First-principles data

Cu4Ge2SeSTe4 (Cm) | PET-OMAD-S (machine-learned potential) | cell volume per atom 24.0 Å^3/atom